At the SevenNet-l3i5 (machine-learned potential) level, a nanosheet of Bi₃SbTe₄Se₂ shows an E_mix (reference: Bi₂Te₂Se and Sb₂Te₂Se sheets of the same type) of 3.078 meV/atom.